| Formula | Symmetry | Case | Theory | Remark | Result |
|---|---|---|---|---|---|
| Ta4MoC4 | I4/m | - | HSE | doubtful: it includes the strain energy of another functional's geometry | formation energy per atom -0.69 eV atom⁻¹ |
| YPtGa4 | P21/m | - | vdW-DF2 | - | electronic density of states near the Fermi level (within about 0.4 eV) 0.298 states/eV per atom |
| SbSe2 | R-3m | sheet, 4 layers | r2SCAN+rVV10 | - | theoretical bandgap energy 0.00 eV |
| MgGaSnN3 | Cc | neutral magnesium-on-tin antisite defect, 36-atom simulation cell | r²SCAN | - | mean outward displacement of first-shell atoms from the defect site 0.024 angstrom; largest displacement of a host atom 0.063 angstrom |
| stibnite Sb2S3 | - | beryllium-on-antimony substitution (5-fold site), 1 of 16 replaced | r2SCAN+rVV10 | - | cell parameter a 11.46 angstrom; unit cell dimension b 3.794 angstrom; unit cell dimension c 11.21 angstrom; per-atom volume change ΔV/V0 -1.295 % |
| TiSn3O8 | Immm | - | r2SCAN0 | - | theoretical bandgap energy 4.98 eV |
| GeC | P3m1 | aluminum-on-germanium substitution (site 5 of 5), 1 of 15 replaced | r²SCAN | - | substitution energy -0.01 eV |
| YPd5Si | P4/mmm | neutral silicon-on-palladium antisite defect (11-fold site), 28-atom simulation cell | DFT-LDA | - | electronic density of states near the Fermi level (within about 0.4 eV) 0.299 states/eV per atom |
| PbSnSeTe | Pmm2 | neutral selenium vacancy (next to 4 Pb and 2 Sn), 32-atom supercell, elemental reference states | vdW-DF3-opt2 | doubtful: it includes the strain energy of another functional's geometry | formation enthalpy 2.20 eV |
| MgNi2O4 | I41/amd | gallium-on-magnesium substitution, 1 of 4 replaced | GGA-PBEsol | - | substitution energy 1.28 eV |
| Sc5Si6 | P2/m | Hf substituting for Sc (site 2 of 3), 1 in 20 | HSE | doubtful: it includes the strain energy of another functional's geometry | substitution energy 0.09 eV |
| Mg3Si2 | P4/mbm | Ge substituting for Si, 1 in 16 | AM05 | doubtful: it includes the strain energy of another functional's geometry | substitution energy -0.19 eV |